Calculated properties

## YAlCl6 in C2
HSE06+D3 results
remark: doubtful
electron effective mass: 1.22 m0

## Nb1 Ta7 in P4/mmm
MACE-MPA-0 (machine-learned potential) results
lowest Γ-point phonon frequency excluding acoustic modes (imaginary reported as negative): 79.93 cm^-1

## Ca1 Eu1 Fe4 Si4 in Cmmm, under biaxial strain of -2% in the (010) plane
r2SCAN results
theoretical E_gap: 0.00 eV

## Cu1 S2 Se1 Sr1 Y1 in Cmcm
WC results
theoretical E_gap: 1.16 eV

## Ag2 Cu7 in P-31m, [0001], [1-100] shear strain component = +1.5%
r²SCAN+SOC results
remark: doubtful
mean density of states in a window of roughly ±0.2 eV centred on EF: 0.252 states/eV per atom

## AgGaTe2 in P3m1
r2SCAN results
E_form: -0.14 eV per atom
experiment: AgGaTe2 (I-42d): formation enthalpy = -140.2 kJ/mol

## Au6 Cu1 Pd1 in I4/mmm
PET-OMat-S (machine-learned potential) results
lowest Γ-point phonon frequency excluding acoustic modes (imaginary reported as negative): 56.98 cm^-1

## Ba2 Cl2 P1 Tl1 in P-6m2, under biaxial strain of +4.5% in the (0001) plane
HSE06@PBE results
theoretical smallest direct gap: 1.000 eV

## In2PbZnCl6 in R-3
MACE-MPA-0 (machine-learned potential) results
modulus of rigidity (Hill average): 6.66 GPa
aggregate Young's modulus Y (VRH): 18.27 GPa
single-crystal elastic constant C11: 35.27 GPa
single-crystal elastic constant C12: 24.02 GPa
single-crystal elastic constant C13: 17.36 GPa
single-crystal elastic constant C33: 29.79 GPa

## C1 Ga1 Mn1 Mo1 in P-3m1
r2SCAN results
single-crystal elastic constant C13: 141.2 GPa
single-crystal elastic constant C33: 291.6 GPa
single-crystal elastic constant C44: 120.7 GPa
largest single-site spin moment (m_max): 2.476 Bohr magnetons
isotropic Poisson ratio (VRH): 0.257
polycrystalline longitudinal sound velocity: 6.203 km s⁻¹

## C2H4O2SSe in Pc, under 3 GPa
r²SCAN+D3(BJ) results
mh* (harmonic average over directions): 1.286 m0

## C12H14N4O6Zn in P-1
LDA results
remark: doubtful
mh* (harmonic average over directions): 2.836 m0

## Ag1 F1, sheet
PBEsol results
work function: 7.39 eV

## Pd1 S1 in P63/mmc
PBEsol results
E_form: -0.26 eV per atom
experiment: Pd1 S1 (P42/m): formation enthalpy = -75 kJ/mol, or -0.389 eV/atom

## Hg2Cd3Te5 in R3m, +1% biaxial strain in the (11-20) plane
PET-OMAD-S (machine-learned potential) results
V/N: 34.8 Å3/atom

## Hg1 Pb3 Sn1 Te5 in R3m
HSE12 results
theoretical smallest direct gap: 0.934 eV

## C20H17N3O3 in P1, under 1 GPa
rVV10 results
first-shell H bond distance (max.): 1.101 Å
volume change: -5.815 %

## Au1 Nb1 in Pnma
r2SCAN results
lowest Γ-point phonon frequency excluding acoustic modes (imaginary reported as negative): 28.80 cm^-1

## F3 P1 Se1 in Pmn21, under 8 GPa
rev-vdW-DF2 results
V/N: 14.3 Å3/atom

## Zn6Hg2S6TeSe in Imm2, -1.6% biaxial strain in the (001) plane
PET-OMat-S (machine-learned potential) results
E_strain: 2.623 meV/atom
mean in-plane stress σ∥ (positive = tensile): -1.132 GPa

## Ga1 N1 Zr3 in Cmcm
r2SCAN results
E_form: -1.21 eV per atom

## Al8 Cu3 Ru1 in C222, under biaxial strain of +3.6% in the (010) plane
PBEsol results
V/N: 15.4 Å3/atom

## WRu4NiAl2 in R-3m
HSEsol results
theoretical E_gap: 0.00 eV

## Co2WGe2 in I4/mmm
PBEsol results
V/N: 13.2 Å3/atom

## La2GeCl2 in R-3m
LDA (VWN) results
theoretical E_gap: 0.33 eV

## C6 Nb5 Ta1 in R32
PET-OMat-S (machine-learned potential) results
lowest Γ-point phonon frequency excluding acoustic modes (imaginary reported as negative): 113.8 cm^-1

## As2 Ba3 O1 Zn1 in P4/mmm, under 2 GPa
mTASK results
electron effective mass: 0.65 m0

## Ti3NbZn8 in P3m1
PET-OMat-S (machine-learned potential) results
V/N: 15.2 Å3/atom

## Co7 Fe1 in Fm-3m
WC results
mean density of states in a window of roughly ±0.2 eV centred on EF: 1.058 states/eV per atom
spin polarisation of the electronic states near the Fermi level: -66.62 %
largest single-site spin moment (m_max): 2.489 Bohr magnetons
E_MAE (easy axis > 0): 0.000 meV/atom
E_MCA/V (easy axis positive): 0.000 MJ/m³
orbital contribution to the magnetic moment of the most magnetic element: 0.064 Bohr magnetons

## Bi1 Na1 O6 Ru1 Sb1 in R3, under biaxial strain of +2.4% in the (0001) plane
optPBE-vdW results
mean density of states in a window of roughly ±0.2 eV centred on EF: 0.475 states/eV per atom
spin polarisation of the electronic states near the Fermi level: -99.19 %
largest single-site spin moment (m_max): 0.794 Bohr magnetons

## Al1 In1 Te3 in Pm-3m
r2SCAN results
V/N: 31.3 Å3/atom

## Ruddlesden–Popper K3Cd2F7 in I4/mmm
r2SCAN results
photon energy at which the absorption coefficient reaches 10 μm⁻¹: 6.185 eV
reflectance (589 nm): 3.402 %
real refractive index (589 nm): 1.452
optical extinction coefficient at a wavelength of 589 nm: 0.000
real refractive index (193 nm): 1.691
optical extinction coefficient at a wavelength of 193 nm: 0.233